PBEsol run on strontium orthogermanate [Fddd, #70], uniaxially strained by +1.6% along [100] finished: strain energy per atom = 1.349 meV per atom, axial stress under uniaxial loading (tensile positive) = 1.830 GPa
PET-MAD-S 1.6 (machine-learned potential) run on Sn5STe4 [Imm2, #44], (100) plane strained biaxially by +1.5% finished: strain energy per atom = 2.486 meV per atom, average in-plane stress (tensile positive) = 0.795 GPa
r²SCAN run on RbCl2 [I4/mmm, #139], +3% biaxial (110) strain at constant perpendicular cell length finished: strain energy per atom = 4.434 meV per atom, average in-plane stress (tensile positive) = 0.618 GPa
PET-OMAD-S (machine-learned potential) run on YAu2Zn5 [Immm, #71], (001) plane strained biaxially by +0.75% finished: strain energy per atom = 0.679 meV per atom, average in-plane stress (tensile positive) = 0.847 GPa